According to DFT-LDA, CuO (space group P6$_3$/mmc, No. 194) has a heat of formation of -0.47 eV atom⁻¹. When CuO (C2/c) is measured, the formation enthalpy is -155.85 kJ/mol, or -0.80764 eV/atom (298 K).
At the PW91 level, ZrW$_2$Mo (space group P2/m, No. 10) shows an atomic volume of 17.1 A^3/atom.
At the r2SCAN meta-GGA level, Ba$_3$CrO$_5$ (space group I4/mcm, No. 140) shows a net spin moment of 0.00 μB per atom.
At the HSE06@PBE level, SnSi$_2$ (space group I$\bar{4}$m2, No. 119) (-2.25% (001) biaxial strain) (remark: doubtful: the step to a band edge, which was taken from another method's bands, may not hold here) shows a computed bandgap energy of 0.69 eV.
At the SCAN level, Zr2Mo5CrN8 (space group P2/m) (at 9 GPa) shows a density of states N(E) averaged over approximately E$_F$ ± 0.4 eV of 0.429 states/eV per atom.
At the DFT (PBEsol) level, LiZr$_2$S$_4$ (space group C2/m, No. 12) (-3.6% (100) biaxial strain) shows a density of states N(E) averaged over approximately E$_F$ ± 0.2 eV of 0.268 states/eV per atom, an E$_{strain}$ of 28.52 meV per atom and an average in-plane stress (tensile positive) of -6.877 GPa.
According to DFT (PBEsol), HfTaGe2 (space group P4/mmm) has a bulk modulus B of 146 GPa.
At the DFT-LDA level, CoGa3 (space group P42/mnm) shows a density of states N(E) averaged over approximately E$_F$ ± 0.4 eV of 0.364 states/eV per atom.